{"compound": "CdInSbTe", "space_group": "R3m", "method": "PET-OMat-S (machine-learned potential)", "lowest optical phonon at the zone centre (negative if imaginary) [cm⁻¹]": 26.76}
{"compound": "HfSnO₄", "space_group": "P2/c, monoclinic", "method": "HSEsol", "computed smallest direct gap [eV]": 5.101}